With r2SCAN, we obtain for Ge3HfRh3Sc2 (space group Amm2, orthorhombic) a formation enthalpy of -1.02 eV atom⁻¹.

Calculations on δ-CdI2O6 with r2SCAN+rVV10 yield a formation enthalpy of -0.65 eV atom⁻¹.

Calculations on Er(ClO4)3·H2O (space group P-1) with r2SCAN yield a formation enthalpy of -0.67 eV atom⁻¹.

Calculations on BaSrMg2 (space group Cm) with r2SCAN yield a formation enthalpy of -0.01 eV atom⁻¹.

With r2SCAN+rVV10, we obtain for CsAg2BiS3 (space group P21/c) a formation enthalpy of -0.59 eV atom⁻¹.

With r2SCAN, we obtain for Ca7N6Ru (space group Pbcn, orthorhombic) a formation enthalpy of -0.80 eV atom⁻¹.

With r2SCAN, we obtain for Sc12RuAl3 (space group P4/mmm) a formation enthalpy of -0.22 eV atom⁻¹.

With r2SCAN+rVV10, we obtain for O7Tc2 (space group Pbca, orthorhombic) a formation enthalpy of -1.39 eV atom⁻¹. In experiments on it, the formation enthalpy is -266 kcal/mol (298 K).